{"compound": "MnPd₆Au₂", "space_group": "C2/m, no. 12", "method": "DFT-r2SCAN", "net magnetic moment [μB/atom]": 0.61}
{"compound": "K₂ReO₄", "space_group": "C2/m, no. 12", "method": "DFT-r2SCAN", "electrons per atom (filled shells, K 3p)": 6.0, "band centre from the valence band top (filled shells, K 3p) [eV]": -14.27, "electrons per atom (filled shells, Re 5d)": 4.1, "band centre from the valence band top (filled shells, Re 5d) [eV]": -6.73, "electrons per atom (filled shells, O 2p)": 4.9, "band centre from the valence band top (filled shells, O 2p) [eV]": -5.00}
{"compound": "AgNi₂Se₃", "space_group": "P3̄m1, no. 164", "method": "DFT-r2SCAN", "mean Bader charge (Ag) [e]": 0.30, "mean Bader charge (Ni) [e]": 0.39, "mean Bader charge (Se) [e]": -0.36}
{"compound": "Sc₆Si₂PSe₃", "space_group": "C2/m, no. 12", "method": "DFT-r2SCAN", "mean Bader charge (Sc) [e]": 1.64, "mean Bader charge (Si) [e]": -1.88, "mean Bader charge (P) [e]": -1.85, "mean Bader charge (Se) [e]": -1.40}
{"compound": "ZnCrAs₂O₇", "space_group": "P2₁/c, no. 14", "method": "r2SCAN+U shifted to the HSE06 gap", "refractive index at 589 nm (nearly perpendicular to the bc plane)": 1.86, "refractive index at 589 nm (at 6° from c)": 1.87, "refractive index at 589 nm (along b)": 1.90}
{"compound": "La₄ScTe₅", "space_group": "I4/mmm, no. 139", "method": "r2SCAN+rVV10", "theoretical band gap [eV]": 0.00}
{"compound": "Ru₂HfGe", "space_group": "Fm3̄m, no. 225", "method": "DFT-r2SCAN", "reflectance (450 nm) [%]": 45, "reflectance (550 nm) [%]": 52, "reflectance (633 nm) [%]": 51, "reflectance (650 nm) [%]": 51}
{"compound": "MgSc2HfN4", "space_group": "P2/m", "method": "r2SCAN+SOC", "r2SCAN gap with the coupling [eV]": 0.14}
{"compound": "YScCo2Al", "space_group": "Imm2", "method": "DFT-r2SCAN", "mean spins with what they induce (Co) [μB]": 0.65}
{"compound": "Ca2Ir2GaAl", "space_group": "Ibam", "method": "DFT-r2SCAN", "interband ε2 (0.5 eV)": 44, "interband ε2 (0.75 eV)": 34, "interband ε2 (1 eV)": 43, "interband ε2 (1.25 eV)": 33, "interband ε2 (1.5 eV)": 24, "interband ε2 (2 eV)": 17}
{"compound": "Ca3Ir2As3", "space_group": "Cmcm", "method": "DFT-r2SCAN", "interband ε2 (3 eV)": 7.6, "interband ε2 (5 eV)": 7.4}
{"compound": "KC3O4N3", "space_group": "C2/m", "method": "DFT-r2SCAN", "field gradient Vzz (K) [×10²¹ V/m²]": 1.82, "field gradient's asymmetry (K)": 0.34, "quadrupole coupling size (K) [MHz]": 2.66, "highest NQR line (K) [MHz]": 1.36}
{"compound": "KGdMnSe₃", "space_group": "Cmcm, no. 63", "method": "r2SCAN+rVV10 shifted to the HSE06 gap", "refractive index at 589 nm (along a)": 2.52, "refractive index at 589 nm (along b)": 2.29, "refractive index at 589 nm (along c)": 2.55}
{"compound": "RbRh(SeO₄)₂", "space_group": "R3̄, no. 148", "method": "DFT-r2SCAN", "distance to the next valence band [eV]": 0.31}
{"compound": "NaCr₃Se₃", "space_group": "P6₃/m, no. 176", "method": "r2SCAN shifted to the HSE06 gap", "refractive index at long wavelengths": 2.92, "electronic permittivity": 8.55, "refractive index at 589 nm": 2.81, "birefringence at long wavelengths": 0.429, "birefringence at 589 nm": 0.447, "onset of direct absorption at 1 per μm [eV]": 1.55}
{"compound": "Fe4Pd15Ag", "space_group": "P4/mmm", "method": "DFT-r2SCAN", "formation energy [eV/atom]": -0.13}